rev-vdW-DF2//r²SCAN+rVV10 run on amorphous Ta₂O₅ with 4.7 OH per nm² after the reaction O-H* + Ru(EtCp)(NC4H4) → O-Ru(EtCp)* + pyrrole, reaction Ru(EtCp)* + H2 → RuH* + EtCpH, A = 1.27 nm² per cell (remark: not checked against measurements; one patch of a glass that a learned potential made; the slab has a lower form) finished: ΔE_rxn (separated reactants → adsorbed products) = -0.07 eV, ΔE, separated reactants → separated products = 1.98 eV, by-product desorption energy = 2.05 eV
optB88-vdW//r²SCAN+rVV10 run on OH-terminated amorphous SiO₂ (4.1 OH nm⁻²), reaction Co(CO)3(NO) → Co(CO)2(NO)* + CO, A = 1.45 nm² per cell (remark: not checked against measurements; one patch of a glass that a learned potential made; the slab has a lower form) finished: ΔE_rxn (separated reactants → adsorbed products) = 0.52 eV, ΔE, separated reactants → separated products = 0.66 eV, by-product desorption energy = 0.14 eV
r²SCAN+rVV10 run on hydroxylated monoclinic HfO2(-111), with 2.3 terminal OH and 2.3 bridging OH per nm², reaction C4H9S* + H* → BuSH at a full inhibitor layer of butanethiol (bound by BuSH + OH* → C4H9S* + H2O; 3.8 per nm²), 1.31 nm² cell (remark: this method missed its lab check on layers' densities and losses) finished: ΔE_rxn to the adsorbed products = 0.66 eV, reaction energy including product desorption = 1.94 eV, by-product desorption energy = 1.29 eV
HSE06-D3(BJ)//r²SCAN+rVV10 run on hydroxylated ZrO₂(1̄11) in the monoclinic phase, with 4.5 bridging OH/nm², reaction O-H* + MoO2(acac)2 → O-MoO(OH)(acac)2* (MoO2(acac)2 = bis(acetylacetonato)dioxomolybdenum), A = 1.33 nm² per cell (remark: not checked against measurements; other bonds change too) finished: ΔE_rxn (separated reactants → adsorbed products, surface annealed) = -2.15 eV
HSE06-D3(BJ)//r²SCAN+rVV10 run on a-MoO₃ with 4.1 OH/nm² (Mo native oxide model), reaction [C4H9S]* + Ru(tmm)(CO)3 → [C4H9S]Ru(tmm)(CO)2* + CO (Ru(tmm)(CO)3 = tricarbonyl(trimethylenemethane)ruthenium) at a full inhibitor layer of butanethiol (bound by BuSH + OH* → C4H9S* + H2O; 4.1 per nm²), less one molecule per cell,, A = 1.46 nm² per cell (remark: not checked against measurements; one patch of a glass that a learned potential made) finished: ΔE_rxn (separated reactants → adsorbed products) = 0.44 eV, ΔE, separated reactants → separated products = 0.28 eV
r²SCAN+rVV10 run on AlN(0001), with NH2 on three in four of the top Al atoms and NH3 on the rest, carrying the product of Ru(PhEt)(Et-chd) → Ru(PhEt)* + Et-chd, reaction Ru(PhEt)* + H2 → Ru(H2)* + PhEt (with the co-reactant's H-H bond parted), 1.00 nm² cell (remark: not checked against measurements; the polar slab has an unscreened field; the precursor's own reaction is doubtful) finished: ΔE, separated reactants → separated products = 0.86 eV
rev-vdW-DF2//r²SCAN+rVV10 run on bare (0001) face of ruthenium, reaction Ru(tmm)(CO)3 → Ru(tmm)(CO)3* (between the inhibitors; Ru(tmm)(CO)3 = tricarbonyl(trimethylenemethane)ruthenium) at a full inhibitor layer of (3-aminopropyl)triethoxysilane (bound by APTES → SiC9H22NO3* + ½ H2; 1.3 per nm²), A = 1.57 nm² per cell (remark: not checked against measurements) finished: ΔE_rxn (separated reactants → adsorbed products) = -2.13 eV
optB88-vdW//r²SCAN+rVV10 run on fully H-covered 4H-SiC(0001) with one adatom on each top Si site, reaction Ru(PhEt)(Et-chd) → Ru(PhEt)* + Et-chd (Ru(PhEt)(Et-chd) = (1-ethyl-1,4-cyclohexadiene)(ethylbenzene)ruthenium), A = 0.98 nm² per cell (remark: not checked against measurements; on the hexagonally stacked one of this polytype's two terraces) finished: ΔE_rxn (separated reactants → adsorbed products) = -0.06 eV, ΔE, separated reactants → separated products = 0.59 eV, by-product desorption energy = 0.66 eV
rev-vdW-DF2//r²SCAN+rVV10 run on H/Si₀.₅Ge₀.₅(100)-(2×1) (two H per dimer, one on each atom), reaction Si-H* + Hf(NEtMe)4 → Si-NEtMe* + HfH(NEtMe)3 (Hf(NEtMe)4 = tetrakis(ethylmethylamido)hafnium), A = 1.22 nm² per cell (remark: not checked against measurements; one random arrangement of the alloy) finished: ΔE_rxn (separated reactants → adsorbed products) = -0.40 eV, ΔE, separated reactants → separated products = 0.33 eV, by-product desorption energy = 0.73 eV
r²SCAN+rVV10 run on bare (110) face of molybdenum, reaction [C3H4F3S]* + MoO2Cl2 → Cl* + [C3H4F3S]MoO2Cl at a full inhibitor layer of CF3C2H4SH (bound by CF3C2H4SH → C3H4SF3* + ½ H2; 5.9 per nm²), A = 1.54 nm² per cell (remark: not checked against measurements) finished: ΔE, separated reactants → separated products = 1.06 eV
rev-vdW-DF2//r²SCAN+rVV10 run on pristine (100) surface of TiN, reaction RuO4 → RuO3* + O* at a full inhibitor layer of 2,2,6,6-tetramethyl-3,5-heptanedione (enol) (bound by Hthd → C11H19O2* + ½ H2; 1.7 per nm²), less one molecule per cell,, A = 1.78 nm² per cell (remark: not checked against measurements; its electronic state is in doubt; other bonds change too) finished: ΔE_rxn (separated reactants → adsorbed products) = -7.55 eV
r²SCAN+rVV10 run on bare Cu(100), reaction HfCp(NMe2)3 → Hf(NMe2)3* + C5H5* (HfCp(NMe2)3 = (cyclopentadienyl)tris(dimethylamido)hafnium), 1.01 nm² cell (remark: not checked against measurements) finished: ΔE_rxn (separated reactants → adsorbed products) = -2.37 eV
optB88-vdW//r²SCAN+rVV10 run on wurtzite ZnO(0001) surface hydroxylated with 5.6 OH/nm² at bridging sites, reaction MoO2Cl2 → MoO2Cl* + Cl* at a full inhibitor layer of aniline (bound by aniline + OH* → C6H6N* + H2O; 4.9 per nm²), less one molecule per cell,, A = 1.44 nm² per cell (remark: not checked against measurements; in the adsorbed product the ligand only bridges to the surface; other bonds change too; the polar slab has an unscreened field) finished: ΔE_rxn (separated reactants → adsorbed products) = -1.45 eV
HSE06-D3(BJ)//r²SCAN+rVV10 run on amorphous InGaZnO4 with 6.9 OH per nm², reaction O-H* + HfCp(NMe2)3 → O-Hf(NMe2)3* + CpH (HfCp(NMe2)3 = (cyclopentadienyl)tris(dimethylamido)hafnium), 1.16 nm² cell (remark: not checked against measurements; one patch of a glass that a learned potential made; the slab has a lower form) finished: ΔE_rxn (separated reactants → adsorbed products) = -2.15 eV, ΔE, separated reactants → separated products = -1.91 eV, reaction energy between isolated reactants and isolated products, surface annealed = -2.24 eV, by-product desorption energy = 0.24 eV
rev-vdW-DF2//r²SCAN+rVV10 run on bare (111) face of platinum, reaction MoCl5 → MoCl4* + Cl* at a full inhibitor layer of butanal (bound by butanal → C4H7O* + ½ H2; 5.4 per nm²), A = 1.67 nm² per cell (remark: not checked against measurements; a product has no bond to the surface, and might desorb; the inhibitors move aside, over an unknown barrier; the reference layer relaxed to a lower form) finished: ΔE_rxn (separated reactants → adsorbed products) = -0.01 eV
r²SCAN+rVV10 run on bare (0001) face of cobalt, reaction Ru(cymene)(chd) → Ru(cymene)* + chd* (Ru(cymene)(chd) = (1,3-cyclohexadiene)(p-cymene)ruthenium), A = 1.47 nm² per cell (remark: not checked against measurements) finished: ΔE_rxn (separated reactants → adsorbed products, surface annealed) = -3.16 eV